Computed values

B1WC predicts that Ag4HgGe2Te7 [Cc] has a computed min. direct gap of 0.626 eV.

HSE06 predicts that Ba4SrMgN2Bi2 [Cmmm] has a computed min. direct gap of 0.210 eV.

HSE06 gives AlInB8P6Sb4 [Pm] a computed min. direct gap of 0.878 eV.

In the lab, unstrained HfO2 (phase not stated) shows a smallest direct gap of 5.9 eV. B1WC predicts that HfO2 [Pca21] (-1.5% uniaxial strain along [001]) has a computed min. direct gap of 6.092 eV.

HSE06+D3(BJ) gives C20H18 [C2] (at 3 GPa) a computed min. direct gap of 3.986 eV.

When Ca3V2O8 (R3c) is measured, the optical gap is 3.5 eV (fundamental absorption boundary, optical absorption). DD-r²SCANH predicts that Ca3V2O8 [C2/m] has a computed min. direct gap of 6.298 eV.

As measured, unstrained Si (Fd-3m) has a smallest direct gap of 3.4 eV (300 K) and a hole mass of 0.54 m_e. HISS predicts that hexagonal diamond Si (+0.75% shear strain between [0001] and [1-100]) has a computed min. direct gap of 2.062 eV and a hole conductivity effective mass (directional harmonic mean) of 0.264 mₑ.

GW (G₀W₀@HSE06) predicts that Ba3ZrTi2O9 [Cmmm] (at 6 GPa) has a computed min. direct gap of 4.061 eV.

GW (G₀W₀@HSE06) gives Cs2KYBr6 [Fm-3m] (+3.6% biaxial strain in the (001) plane) a computed min. direct gap of 6.854 eV.

r²SCAN gives anti-Ruddlesden–Popper Ca4As2O (-1.5% biaxial strain in the (100) plane) a computed min. direct gap of 1.715 eV.

HSE06 gives BeZnTe2 [Pm] a computed min. direct gap of 2.764 eV.

HSE06 gives RbSeO2F [P2_1/m] (+0.8% biaxial strain in the (001) plane) a computed min. direct gap of 5.234 eV, a strain-induced change in total energy of 0.173 meV/atom and an average in-plane stress (σ_xx + σ_yy)/2 (tensile > 0) of 0.304 GPa.

HSE06 predicts that In5Al3P4Sb4 [R3m] (-0.8% biaxial strain in the (0001) plane) has a computed min. direct gap of 0.232 eV, a strain-induced change in total energy of 1.461 meV/atom and an average in-plane stress (σ_xx + σ_yy)/2 (tensile > 0) of -1.043 GPa.

DSH gives SrPtF6 [Fm-3m] (+1.5% biaxial strain in the (001) plane) a computed min. direct gap of 9.266 eV.

HSE06 predicts that Ag2HgGeSe3Te [Cm] has a computed min. direct gap of 0.375 eV.

Experiment gives unstrained BaTiO3 (Pm-3m) a band gap of 3.41 eV (thermal gap from high-temperature equilibrium conductivity (above 600 C), conductivity minimum vs PO2). HSE06 gives cubic BaTiO3 [Pm-3m] (-2.4% biaxial strain in the (001) plane, other dimensions held) a computed min. direct gap of 3.323 eV.